a free-standing (100) film of 6 cation layers cut from polar orthorhombic (Pca21) HfO2 (polar axis c, 1×2 cell, bare, doped with 1 Al for Hf and 1 F for O per 51 Å² cell, dopants in the middle layers) was studied in r2SCAN+rVV10 (remark: not checked against measurements; the doped film is only metastable), where its average effective coordination number of Al equals 4.7, its mean distance from Al to its bonded neighbours equals 1.841 Å, its avg. Al partial charge (Bader) equals 2.51 e, its mean count of cations coordinating F equals 3, its mean distance from F to its bonded neighbours equals 2.180 Å and its avg. F partial charge (Bader) equals -0.85 e.
Within r2SCAN+rVV10, an unsupported (0001)-oriented slab of 6 cation layers from the P-3m1 hexagonal polymorph of La₂O₃ (indexed on a 3.9 × 3.9 × 6.1 Å cell, 2×2 supercell, clean, 1 Al substituting for La per 53 Å² cell in the outermost cation layer) (remark: not checked against measurements; includes a lasting rearrangement of the host) is found to have an average effective coordination number of Al of 4.0, a mean distance from Al to its bonded neighbours of 1.806 Å, an avg. Al partial charge (Bader) of 2.46 e and a mean bond-vector change far from the dopant atoms of 0.03 Å.